Fe2SnBiO6 (iron tin bismuth oxide) (R3), neutral bismuth-on-tin antisite defect, 40-atom cell by DFT-r2SCAN (remark: not the ground state) → mean radial shift ⟨Δr⟩ of the defect's first neighbours (negative if inward) 0.201 Å, largest atomic shift in the host crystal 0.423 Å
LaFeRuGe2 (lanthanum iron ruthenium germanide) (I-4m2), neutral ruthenium vacancy, 25-atom cell by DFT-r2SCAN → mean radial shift ⟨Δr⟩ of the defect's first neighbours (negative if inward) -0.135 Å, largest atomic shift in the host crystal 0.142 Å
Cd2S2TeZn (Cm), neutral zinc vacancy, 36-atom cell by DFT-r2SCAN → mean radial shift ⟨Δr⟩ of the defect's first neighbours (negative if inward) -0.036 Å, largest atomic shift in the host crystal 0.249 Å
VPt14Zn (P4/mmm), neutral Pt vacancy (site 1 of 5), 32-atom cell by DFT-r2SCAN → mean radial shift ⟨Δr⟩ of the defect's first neighbours (negative if inward) -0.042 Å, largest atomic shift in the host crystal 0.054 Å